Computed values

MgZn7S4Se4 (P3m1), I substituting for Se (site 3 of 4), 8.33% I by r2SCAN meta-GGA => a-axis length 3.957 Å, lattice constant c 26.08 Å, average bond length at the dopant site (4 nearest neighbors) 2.813 Å, volume change per atom 2.572 %
orthorhombic WRh3 (100) surface (Pmmn, no. 59), 4.3 Å thick film by HSE06 hybrid DFT (remark: doubtful: it includes the strain energy of another functional's geometry) => E_surf 2.6 J/m2
Fe3S (I-4), (100) surface, 8.9 Å film by HISS (remark: doubtful: it includes the strain energy of another functional's geometry) => E_surf 0.1 J/m2
hexagonal IrB3 (11-20) surface (P6_3/mmc, no. 194), 4.4 Å thick film by HSE06 hybrid DFT (remark: doubtful) => vacuum work function 5.3 eV